Computed values

HSE run on PbZrO₃ (lead zirconium oxide) (Amm2) finished: net spin moment = 0.00 Bohr magnetons per atom
r²SCAN run on Pt-Ag compound PtAg₅ (P6̄2m) finished: net spin moment = 0.00 Bohr magnetons per atom
HSEsol run on Ag₂HgSnSeS₃ (Cm) finished: net spin moment = 0.00 Bohr magnetons per atom
r²SCANh run on MnCd₈Ge₇P₁₆ (I4̄) finished: net spin moment = 0.09 Bohr magnetons per atom
r²SCAN+rVV10 run on LiTaTeO₆ (R3) finished: net spin moment = 0.00 Bohr magnetons per atom
r²SCAN run on MnAl2Si (P42nm) finished: net spin moment = 0.00 Bohr magnetons per atom
r²SCAN+rVV10 run on Hg₅TeSe₄ (R3m) finished: net spin moment = 0.00 Bohr magnetons per atom
r²SCAN run on LiHf₄N₅ (lithium hafnium nitride) (Immm) finished: net spin moment = 0.00 Bohr magnetons per atom
r²SCAN+rVV10 run on La₄Bi₃Te (lanthanum bismuth telluride) (R3̄m) finished: net spin moment = 0.00 Bohr magnetons per atom
r²SCAN+rVV10 run on Na-Cu-Al compound Na₂CuAl₇ (P4mm) finished: net spin moment = 0.00 Bohr magnetons per atom
r²SCAN+rVV10 run on RbBaPO₄ (Pnma) finished: net spin moment = 0.00 Bohr magnetons per atom
r²SCAN run on CaY2BeO5 (Pna21) finished: net spin moment = 0.00 Bohr magnetons per atom
r²SCAN+rVV10 run on Ta₃Si (tantalum silicide) (P4₂/n) finished: net spin moment = 0.00 Bohr magnetons per atom
r²SCAN run on Y-Ni-Cu compound Y₃Ni₂Cu₉ (Immm) finished: net spin moment = 0.00 Bohr magnetons per atom
r²SCAN run on EuTiAs₂ (europium titanium arsenide) (R3̄m) (remark: the magnetic order is undecided) finished: net spin moment = 0.00 Bohr magnetons per atom
r²SCAN run on ZnSb2O4 (P42/mbc) finished: net spin moment = 0.00 Bohr magnetons per atom
r²SCAN+rVV10 run on Cu₄HfTe₄ (copper hafnium telluride) (P4̄3m) finished: net spin moment = 0.00 Bohr magnetons per atom
r²SCAN run on WNiB₂ (tungsten nickel boride) (Pnma) finished: net spin moment = 0.00 Bohr magnetons per atom
HSE run on SrAg₂SiSe₄ (I4̄2m) finished: net spin moment = 0.00 Bohr magnetons per atom
r²SCAN+D4 run on CdC₄N₂H₁₄Br₄ (P2₁/c) finished: net spin moment = 0.00 Bohr magnetons per atom
r²SCAN run on Hf₃SnO₈ (hafnium tin oxide) (P1) finished: net spin moment = 0.00 Bohr magnetons per atom
r²SCAN+rVV10 run on Ag₂HgSiTeSe₃ (P1) finished: net spin moment = 0.00 Bohr magnetons per atom
r²SCANh run on Mg₁₆Zn₁₆TeS₃₁ (Imm2) finished: net spin moment = 0.00 Bohr magnetons per atom
r²SCAN run on BiCu₃O₆ (bismuth copper oxide) (Cmmm) finished: net spin moment = 0.40 Bohr magnetons per atom
r²SCAN run on ScGa₃N₄ (scandium gallium nitride) (Cm) finished: net spin moment = 0.00 Bohr magnetons per atom
GGA-PBEsol run on HfSn₂O₆ (hafnium tin oxide) (Pnnm) finished: net spin moment = 0.00 Bohr magnetons per atom
r²SCAN run on AgSn₁₂Si₁₆P₃ (P1) finished: net spin moment = 0.00 Bohr magnetons per atom
HSE run on MgHg4Te5 (I-4) finished: net spin moment = 0.00 Bohr magnetons per atom
optB88-vdW run on BaTe2 (I4/mcm) finished: net spin moment = 0.00 Bohr magnetons per atom
DFT-LDA run on orthorhombic PdSi finished: net spin moment = 0.00 Bohr magnetons per atom
r²SCAN+rVV10 run on CsPrHgTe3 (Cmcm) (remark: 4f moments left out) finished: net spin moment = 0.00 Bohr magnetons per atom
GGA-PBEsol run on Sr₁₅Cu₈MgIr₈O₄₈ (P1) finished: net spin moment = 0.00 Bohr magnetons per atom